Simulation summary

PBEsol run on Hg₂Cd₄SeTe₅ [#156], biaxial ε∥ = -1.2%, (0001) plane finished: out-of-plane strain normal to (0001) = 1.020 %